First-principles data

[r2SCAN+rVV10] initially bare ZrN(100), after adsorbing 19.1 S per nm², 0.84 nm² cell (remark: a rebuilt layer, which a real surface needn't reach; from a provisional projection; the slab may be too thin): mean ICOHP in the starting surface of the nitrogen–zirconium back bonds that remain intact, surface N subsequently bonded to 1 added S = -3.24 eV, average N-Zr back-bond ICOHP after surface modification (unbroken bonds, surface N with 1 added S) = -3.82 eV